Computed values

| formula | space group | system | functional | remark | result |
|---|---|---|---|---|---|
| wurtzite AlN | P63mc | interstitial Al, charge 0, spin 1/2, about Cs symmetry, nucleus: N with 5 Al at 1.94 to 2.12 Å, 3.82 Å from the atom with the most spin, mean of 2 alike | PBEsol on HSE06 geometries | - | ¹⁴N Fermi contact hyperfine constant 15.6 MHz; ¹⁴N anisotropic hyperfine constant b (A∥ = a + 2b) 0.77 MHz; ¹⁴N quadrupole coupling constant e²qQ/h -0.35 MHz; atomic spin population (Voronoi partitioning) 0.026 electrons |
| Si2N2O | Cmc21 | Fe on Si's site, charge +1, spin 3/2, about C1 symmetry, nucleus: N with 2 Si at 1.75 to 1.76 Å and 1 Fe at 1.79 Å, 1.79 Å from the atom with the most spin | DD-PBE0 on HSE06 geometries | the ground state is unsure | ¹⁴N Fermi contact hyperfine constant 2.68 MHz; ¹⁴N anisotropic hyperfine constant b (A∥ = a + 2b) -7.02 MHz; ¹⁴N quadrupole coupling constant e²qQ/h 3.27 MHz; atomic spin population (Voronoi partitioning) -0.203 electrons |
| β-Si3N4 | - | substitutional platinum impurity at the silicon site (Pt_Si), charge +1, spin 1/2, about Cs symmetry, nucleus: N with 2 Si at 1.72 to 1.74 Å and 1 Pt at 1.96 Å, 1.96 Å from the atom with the most spin, mean of 2 alike | DD-PBE0 on HSE06 geometries | - | ¹⁴N Fermi contact hyperfine constant 3.73 MHz; ¹⁴N anisotropic hyperfine constant b (A∥ = a + 2b) 8.45 MHz; ¹⁴N quadrupole coupling constant e²qQ/h 3.81 MHz; atomic spin population (Voronoi partitioning) 0.137 electrons |
| wurtzite GaN | - | hydrogen–fluorine defect pair (H_i–F_i), charge +1, spin 1/2, about C1 symmetry, nucleus: N with 1 H at 1.02 Å and 2 Ga at 1.89 to 1.90 Å, with the most spin | HSE06 hybrid DFT | a lower, rearranged state exists | ¹⁴N Fermi contact hyperfine constant 36.3 MHz; ¹⁴N anisotropic hyperfine constant b (A∥ = a + 2b) 41.0 MHz; ¹⁴N quadrupole coupling constant e²qQ/h 2.95 MHz; ηQ 0.78; atomic spin population (Voronoi partitioning) 0.732 electrons; PAW-sphere s spin population of the atom 0.023 electrons |